First-principles data

crystal	space group	method	crystallographic density D_x [g/cm³]	avg. NN distance r_NN [Å]	lattice parameter along the a axis [Å]	b-axis length [Å]	unit-cell parameter c [Å]	mean bond length between the Nb site and its 12 nearest neighbours [Å]
VNbSi₂	Cmmm, No. 65	DFT-PBE	5.715	2.512	3.423	4.495	7.555	2.818